First-principles data

Crystal & Case & Theory & Remark & Conduction band minimum below the vacuum level [eV] \\
\hline
Al$_4$TeSe$_2$S & 2D sheet, +2% uniaxial strain in its plane, at right angles to a shortest lattice vector & PBE0@PBE & doubtful & 3.26 \\